First-principles data

DFT-r2SCAN gives NaGeOsO6 (P312) a density of 5.62 g/cm³, an energy above competing phases of 106 meV/atom and a cohesive energy of 4.75 eV/atom. r2SCAN+rVV10 predicts that K2PdBr4Cl2 (I4/mmm, #139) has a density of 3.81 g/cm³, an energy above competing phases of 4 meV/atom and a cohesive energy of 2.87 eV/atom.